{"formula": "interstitial oxygen in amorphous indium gallium zinc oxide (In:Ga:Zn = 3:1:1)", "case": "peroxide configuration when the defect charge is 0, one O coordinated by Ga (2.08 Å) and In (2.11 Å), the other by three In (2.18, 2.24, 2.43 Å)", "xc": "r2SCAN meta-GGA", "remark": "a learned potential made the glass; not checked against measurements, and a related check on crystals missed; the RPA puts such levels lower in energy; one site in one model", "transition level below conduction band (0/-2) [eV]": 0.75}
{"formula": "interstitial oxygen in amorphous indium gallium zinc oxide (In:Ga:Zn = 1:3:6)", "case": "site that at defect charge 0 hosts a peroxo group, with three O–Zn bonds of 1.92, 1.95 and 2.24 Å from one O and two of 1.98 and 2.10 Å from the other", "xc": "HSE06 (relaxed in HSE06)", "remark": "a learned potential made the glass; not checked against measurements, and a related check on crystals missed; one site in one model; includes a lasting rearrangement of the glass", "transition level below conduction band (0/-1) [eV]": 0.67, "transition level below conduction band (-1/-2) [eV]": 1.56, "transition level above valence band (0/-2) [eV]": 1.79, "transition level above valence band (0/-1) [eV]": 2.24, "transition level above valence band (-1/-2) [eV]": 1.34}
{"formula": "nitrogen substituting for oxygen in amorphous indium gallium zinc oxide (In:Ga:Zn = 10:1:1)", "case": "in place of an O atom that was bonded to four In atoms at 2.15, 2.15, 2.21 and 2.21 Å", "xc": "DD-PBE0", "remark": "a learned potential made the glass; not checked against measurements, and a related check on crystals missed; a single hole may be bound too weakly; one site in one model", "transition level below conduction band (+1/0) [eV]": 1.25, "transition level below conduction band (0/-1) [eV]": 1.35, "transition level above valence band (+1/0) [eV]": 1.52, "transition level above valence band (0/-1) [eV]": 1.41}
{"formula": "interstitial hydrogen in amorphous indium tin zinc oxide (In:Sn:Zn = 3:1:2)", "case": "S1 (145-atom structural model)", "xc": "HSE06 hybrid DFT", "remark": "a learned potential made the glass; not checked against measurements; the RPA puts such levels lower in energy", "transition level below conduction band (+1/-1, between each charge's most stable site, counting only the hydride at -1) [eV]": -1.24, "transition level below conduction band (+1/-1, between each charge's most stable site) [eV]": -0.65}
{"formula": "single N-for-O substitution in a low-density model of amorphous InGaZnO4 at 4.75 g/cm³", "case": "O site, d(O–Ga) = 1.84, 2.02 Å, d(O–In) = 2.25 Å and d(O–Zn) = 2.35 Å in the defect-free cell", "xc": "HISS", "remark": "a learned potential made the glass; not checked against measurements, and a related check on crystals missed; a single hole may be bound too weakly; one site in one model", "transition level below conduction band (+1/0) [eV]": 1.34, "transition level below conduction band (0/-1) [eV]": 1.10, "transition level above valence band (+1/0) [eV]": 2.06, "transition level above valence band (0/-1) [eV]": 2.30}
{"formula": "fluorine substituting for oxygen in amorphous indium gallium zinc oxide (In:Ga:Zn = 2:1:2)", "case": "O site with Zn–O = 1.97 Å and In–O = 2.04, 2.09 Å before defect formation", "xc": "HISS", "remark": "a learned potential made the glass; not checked against measurements; one site in one model", "transition level below conduction band (+1/-1) [eV]": -1.26}
{"formula": "O_i in a-Ga-Zn-O (Ga:Zn = 1:5)", "case": "at a site where it relaxes in charge state 0 to a peroxide ion, with O–Zn bonds of 1.99 and 2.02 Å on one O and 2.05 and 2.12 Å on the other", "xc": "HISS", "remark": "a learned potential made the glass; not checked against measurements, and a related check on crystals missed; one site in one model", "transition level below conduction band (0/-2) [eV]": 1.67, "transition level above valence band (0/-2) [eV]": 1.72}
{"formula": "hole-induced peroxide defect (self-trapped holes, net charge +2) in amorphous In-Ga-Zn oxide of atomic ratio In:Ga:Zn = 1:4:1", "case": "on atoms up to a few Å from an O site at the VB top, whose original bonds measured 1.86 Å to Ga and 2.01, 2.03 and 2.19 Å to Zn", "xc": "HISS", "remark": "a learned potential made the glass; not checked against measurements, and a related check on crystals missed; one site in one model", "transition level below conduction band (+2/0) [eV]": 2.50, "transition level above valence band (+2/0) [eV]": 1.44}
{"formula": "an interstitial O2 molecule in amorphous In2O3", "case": "at a site beside a void where it rests at charge 0 as a triplet O2 molecule, with O bonded to no metal, and O bonded to no metal", "xc": "HSE06 hybrid DFT", "remark": "a learned potential made the glass; not checked against measurements, and a related check on crystals missed; one site in one model", "transition level below conduction band (0/-2) [eV]": 0.03, "transition level below conduction band (0/-1) [eV]": 0.34, "transition level below conduction band (-1/-2) [eV]": -0.27}
{"formula": "N on O's site in amorphous In-Ga oxide (In:Ga = 1:5)", "case": "at an O site originally bonded to Ga at 1.87 Å, Ga at 1.94 Å, In at 2.16 Å", "xc": "HSE06 (relaxed in HSE06)", "remark": "a learned potential made the glass; not checked against measurements, and a related check on crystals missed; one site in one model; includes a lasting rearrangement of the glass", "transition level below conduction band (+1/0) [eV]": 1.27, "transition level above valence band (+1/-1) [eV]": 1.70, "transition level above valence band (+1/0) [eV]": 1.89}
{"formula": "isolated B adatom on an unsupported hBN monolayer", "xc": "rev-vdW-DF2", "remark": "the conduction band edge is a weakly bound state; such values missed their lab check", "transition level below conduction band (+1/0) [eV]": 3.10, "transition level below conduction band (0/-1) [eV]": 0.94}
{"formula": "single O2 molecule in an interstitial position in amorphous 2:1 In-Zn oxide", "case": "at a site beside a void where it rests at charge 0 as a triplet O2 molecule, with O bonded to no metal, and O bonded to Zn at 2.27 Å, Zn at 2.45 Å", "xc": "r2SCAN meta-GGA", "remark": "a learned potential made the glass; not checked against measurements, and a related check on crystals missed; one site in one model", "transition level below conduction band (0/-2) [eV]": 0.06}
{"formula": "an interstitial O2 molecule in amorphous In-Ga-Zn oxide (In:Ga:Zn = 1:1:2)", "case": "at a site beside a void where it rests at charge 0 as a triplet O2 molecule, with O bonded to no metal, and O bonded to Zn at 2.36 Å, Zn at 2.44 Å", "xc": "r2SCAN meta-GGA", "remark": "a learned potential made the glass; not checked against measurements, and a related check on crystals missed; one site in one model", "transition level below conduction band (0/-2) [eV]": 0.44, "transition level below conduction band (0/-1) [eV]": 0.39, "transition level below conduction band (-1/-2) [eV]": 0.50}
{"formula": "N on O's site in amorphous In-Ga oxide (In:Ga = 2:1)", "case": "at an O site originally bonded to Ga at 1.86 Å, Ga at 1.94 Å, In at 2.26 Å", "xc": "DD-PBE0", "remark": "a learned potential made the glass; not checked against measurements, and a related check on crystals missed; one site in one model", "transition level below conduction band (+1/-1) [eV]": 0.84, "transition level above valence band (+1/-1) [eV]": 2.32}
{"formula": "+2 charge state of a peroxide created by self-trapping of holes in a-Ga-Zn-O (Ga-to-Zn ratio of 5 to 1)", "case": "on atoms within a few Å of an O site at the top of the valence band, originally bonded to Ga at 1.75 Å, Ga at 1.79 Å", "xc": "r2SCAN meta-GGA", "remark": "a learned potential made the glass; not checked against measurements, and a related check on crystals missed; one site in one model; the holes would rather be in the valence band", "transition level below conduction band (+2/0) [eV]": 2.19, "transition level above valence band (+2/0) [eV]": -0.03}
{"formula": "O_i in a-In-Zn-O (In:Zn = 5:1)", "case": "at a site where it rests at charge 0 as a peroxide ion, with O bonded to Zn at 2.05 Å, In at 2.30 Å, In at 2.37 Å, and O bonded to In at 2.12 Å, In at 2.23 Å, In at 2.39 Å", "xc": "DD-PBE0", "remark": "a learned potential made the glass; not checked against measurements, and a related check on crystals missed; a single hole may be bound too weakly; one site in one model; includes a lasting rearrangement of the glass", "transition level below conduction band (0/-1) [eV]": 1.13, "transition level below conduction band (-1/-2) [eV]": 0.49, "transition level above valence band (0/-1) [eV]": 1.41, "transition level above valence band (-1/-2) [eV]": 2.04}